DFT results

Y₂O₂Te (I4/mmm), self-trapped electron; r2SCAN (remark: no self-trapped carrier was found); self-trapping energy 0.00 eV
Sn₃Ba₄O₁₀ (I4/mmm), self-trapped hole; r2SCAN; self-trapping energy 0.38 eV; energy level above the valence band maximum 1.21 eV; structural distortion energy ΔE_dist 0.83 eV; hopping barrier 0.07 eV
Ga₃LaCaS₇ (P2₁), self-trapped hole; r2SCAN; self-trapping energy 0.42 eV; energy level above the valence band maximum 1.13 eV; structural distortion energy ΔE_dist 0.71 eV; hopping barrier 0.23 eV
Y6WO12 (R-3), self-trapped electron; r2SCAN; self-trapping energy 0.87 eV; depth of the level below the bottom of the conduction band 1.84 eV; structural distortion energy ΔE_dist 0.97 eV
Pt₂Ba₅O₉ (P321), self-trapped hole; r2SCAN; self-trapping energy 0.39 eV; energy level above the valence band maximum 1.02 eV; structural distortion energy ΔE_dist 0.63 eV
beta-GeS2 (P21/c), self-trapped electron; r²SCAN+rVV10; self-trapping energy 0.26 eV; depth of the level below the bottom of the conduction band 1.35 eV; structural distortion energy ΔE_dist 1.09 eV; hopping barrier 0.26 eV
chalcostibite-type CuSbSe₂, self-trapped hole; r²SCAN+rVV10 (remark: no self-trapped carrier was found); self-trapping energy 0.00 eV
TlSbP₂Se₆ (P2₁), self-trapped hole; r²SCAN+rVV10 (remark: no self-trapped carrier was found); self-trapping energy 0.00 eV
C₁₀H₁₂CdN₄O₄ (P1̄), self-trapped electron; r²SCAN+rVV10; self-trapping energy 0.33 eV; depth of the level below the bottom of the conduction band 1.28 eV; structural distortion energy ΔE_dist 0.95 eV; hopping barrier 0.19 eV
MgAgAsO₄ (I4̄), self-trapped hole; r2SCAN; self-trapping energy 0.86 eV; energy level above the valence band maximum 1.85 eV; structural distortion energy ΔE_dist 0.99 eV; hopping barrier 0.35 eV
ordered Ga₀.₅Al₁.₅O₃ (P1̄), self-trapped electron; r2SCAN (remark: no self-trapped carrier was found); self-trapping energy 0.00 eV
GaAgTeSe (Cc), self-trapped electron; r²SCAN+rVV10 (remark: no self-trapped carrier was found); self-trapping energy 0.00 eV